DFT results

rhombohedral ordered SrTe$_{0.5}$Se$_{0.5}$ [R$\bar{3}$m] | r2SCAN | computed energy gap: 2.21 eV
monoclinic Ac2 Be2 O5 [C2/c] | HSE06 | computed energy gap: 5.82 eV
rhombohedral Fe3 La7 Mg1 Mn4 O24 [R3] | HSE06 | computed energy gap: 3.33 eV
BaSm2PtO5 [P4/mbm] | HSE06 (remark: 4f levels left out) | computed energy gap: 3.90 eV
rhombohedral Mg2 Nd1 Ni9 [R$\bar{3}$m] | r2SCAN (remark: 4f levels left out) | computed energy gap: 0.00 eV
rhombohedral C4 Hf2 Pb2 Sn1 Zr4 [R3m] | r2SCAN | computed energy gap: 0.00 eV
Sr7Pd8AuF48 [P-1] | HSE06 | computed energy gap: 2.54 eV
tetragonal Cu2 Te2 Tl1 [I4/mmm] | r2SCAN+rVV10 | computed energy gap: 0.00 eV
trigonal Cu2 K1 Rb1 Te2 [P$\bar{3}$m1] | r2SCAN | computed energy gap: 1.00 eV
trigonal Mg1 O6 Pd1 Te1 [P321] | DD-RSH-CAM with spin-orbit coupling | computed energy gap: 3.78 eV
cubic N3 O1 Zr4 [Pm$\bar{3}$m] | r2SCAN | computed energy gap: 0.00 eV
Ca2AuN [R-3m] | r2SCAN | computed energy gap: 0.94 eV
orthorhombic Au2 Cu1 Ta1 Te4 [Pma2] | HSE06 with spin-orbit coupling | computed energy gap: 1.44 eV
monoclinic Hf1 Mg1 Ni1 O10 Ti3 [P2/m] | HSE06 | computed energy gap: 3.55 eV
orthorhombic Ag2 Fe1 Se4 Sn1 [Pmn2$_1$] | HSE06 | computed energy gap: 0.95 eV
monoclinic Al1 Be2 Li1 Te4 [Pc] | r2SCAN | computed energy gap: 2.35 eV
tetragonal N4 O1 P1 Y3 [I4/mcm] | HSE06 | computed energy gap: 2.69 eV
tetragonal C1 N4 Nb3 [P4$_2$/n] | r2SCAN | computed energy gap: 0.00 eV
monoclinic Cd2 In1 Li1 S4 [C2/m] | HSE06+D3 | computed energy gap: 2.34 eV
triclinic ordered Ba$_{0.5}$Ca$_{0.5}$O$_2$ [P$\bar{1}$] | PBE0 | computed energy gap: 5.41 eV
rhombohedral Ir4 La1 O24 Sr7 Ta4 [R3] | r2SCAN | computed energy gap: 0.00 eV
orthorhombic C1 Li1 N3 Si3 [Cmc2$_1$] | HSE06 | computed energy gap: 5.00 eV
cubic As1 Cs2 Ge3 Li1 [P2$_1$3] | HSE06 | computed energy gap: 2.27 eV
tetragonal H3 N1 Y2 [I$\bar{4}$2d] | HSE06 | computed energy gap: 2.80 eV
ATO-type aluminum phosphate | HSE06 | computed energy gap: 7.53 eV; vs measured: AlPO4 (phase not stated): optical gap 8.1 eV
triclinic Cu1 Li4 Mg2 Rb5 S9 Te1 Zn3 [P1] | DD-r2SCANH with spin-orbit coupling | computed energy gap: 4.12 eV
KAsTe [R-3m] | HSE06 | computed energy gap: 1.54 eV
hexagonal As1 Ca2 Cu1 Te1 [P6$_3$/mmc] | r2SCAN+rVV10 | computed energy gap: 0.55 eV
triclinic Mo2 Nb2 O11 [P$\bar{1}$] | r2SCAN | computed energy gap: 2.06 eV
trigonal Bi1 Cu1 Se2 [P3m1] | r2SCAN+rVV10 | computed energy gap: 0.00 eV
CuHf3V8O24 [P-1] | HSE06 | computed energy gap: 2.12 eV
PbPr6O4(PO4)4 [P-1] | HSE06 (remark: 4f levels left out) | computed energy gap: 5.48 eV